Simulation summary

| Crystal | Symmetry | Method | Result |
|---|---|---|---|
| Cs$_3$TlF$_6$ | I4/mmm | r2SCAN | calculated density 4.87 g/cm³; cohesive energy of the solid 3.52 eV atom⁻¹ |
| MnPdF6 | R-3 | r2SCAN+U | calculated density 4.62 g/cm³; energy relative to competing phases -2 meV/atom |